formula	case	functional	remark	net Bader charge of the reacting H atom at the TS [e]
amorphous HfO2 with 6.7 OH/nm²	reaction C2H6ClOSi* + H* → C2H7ClOSi at a full inhibitor layer of dichlorodimethylsilane (bound by SiMe2Cl2 + H* → SiC2H6Cl* + HCl; 3.3 per nm²), in-plane cell area 1.19 nm²	r2SCAN+rVV10	one patch of a glass that a learned potential made; the saddle may be that of another motion	0.60